Task: estimate the harmonic transition-state theory on rev-vdW-DF2 result for the reaction Al(C2H5)3* + CuCl* → Al(C2H5)3Cl* + Cu* on the Al-terminated θ-CuAl2(001) surface (remark: this method missed its lab check on barriers; the surface itself rearranges; further bonds break past the saddle).
Answer: log10 of the reverse reaction rate per site in s⁻¹ at unit coverages and 300 °C 8.3

Task: estimate the GGA-PBEsol result for zirconium at the coincidence-lattice interface of copper (111) with the oxygen-terminated (0001) face of α-quartz SiO2 (interfacial solute density of one atom per 0.66 nm², 4:1 surface cells in coincidence at 0°, SiO2 side strained by 2.8% and 2.8%) (remark: the same calculation in r2SCAN missed its lab check; an idealized interface, with no sites tried inside the SiO2; the fracture surfaces are metastable; the conductor would break within itself first; the bare oxygen-rich face may have a lower form).
Answer: change in Griffith work of interfacial separation per solute atom (Rice-Wang, negative if embrittling), solute on the copper fracture surface 3.49 eV

Q: What does optB88-vdW//rev-vdW-DF2 give for the elementary step CH2CCH2* + * → CH2CCH* + H* on Cu(111) (remark: not checked against measurements)?
A: The energy change of the surface reaction, each species adsorbed on its own is 0.25 eV.

Q: What does a collision-limit estimate on CCSD(T)//PBE0-D3(BJ) give for the gas-phase reaction In(iPr-amd) → In + iPr-amd (iPr-amd: N,N'-diisopropylacetamidinato) (remark: not checked against measurements; spin-orbit coupling is treated only roughly)?
A: The log10 of an upper bound on the high-pressure rate constant in s⁻¹ at 200 °C is -18.8, the log10 of an upper bound on the high-pressure rate constant in s⁻¹ at 300 °C is -12.6 and the log10 of an upper bound on the high-pressure rate constant in s⁻¹ at 400 °C is -8.2.

Q: What does ωB97X-D3(BJ) give for gaseous (SiMeCl2)2⁺ (doublet, cation of: 1,1,2,2-tetrachloro-1,2-dimethyldisilane)?
A: The vibrational zero-point energy is 2.248 eV.

Q: What does r²SCAN+rVV10 give for Ag_2 on clean TiN(100) (minimum-energy piled-up or vertical arrangement)?
A: The shortest Ag-Ag bond length in the cluster is 2.53 Å, the nearest-neighbor distance to a surface N atom is 2.18 Å, the net Bader charge of the cluster is -0.19 e, the Hirshfeld-partitioned net spin moment on the supported cluster is 0.0 μ_B and the cluster/support interaction energy with the isolated cluster kept at its adsorbed geometry (positive for attraction) is 1.44 eV.

Task: estimate the HSE06 on r²SCAN geometries result for an O atom (bonded to 1 In, 1 Ga and 2 Zn; 3.96 Å from the defect) at interstitial H (charge +1; as a hydroxyl; nearest metals Zn at 2.5 Å, Zn at 2.5 Å, In at 2.6 Å, Zn at 2.7 Å and In at 2.7 Å) in amorphous In-Ga-Zn-O (In:Ga:Zn = 1:1:4) (remark: such values missed their lab check; a learned potential made the glass; includes a lasting rearrangement of the glass).
Answer: ¹⁷O quadrupole coupling C_Q (eQV_zz/h) 3.93 MHz

Q: What does r²SCAN ΔSCF on r²SCAN+rVV10 geometries give for an O atom (in C3H11HfO6Ti; bonded to C, Ti and Hf) of the adsorbed product of the step Hf-O-H* + Ti(OMe)4 → Hf-O-Ti(OMe)3* + MeOH (earlier: HfCl4 binds at O-H and loses Cl as HCl, then H2O replaces the grafted group's Cl with OH, releasing HCl (three times)) on hydroxylated α-cristobalite SiO2(101) (single silanols, 4.9 OH/nm²) (surface coverage 0.61 nm⁻²) (remark: not checked against measurements; the product may have lower forms)?
A: The core-level O 1s binding-energy shift (relative to O bonded to C and Ti in gaseous Ti(OMe)4) is 1.18 eV, the initial-state part of the O 1s shift (relative to O bonded to C and Ti in gaseous Ti(OMe)4) is 1.72 eV and the final-state (screening) part of the O 1s shift (relative to O bonded to C and Ti in gaseous Ti(OMe)4) is -0.54 eV.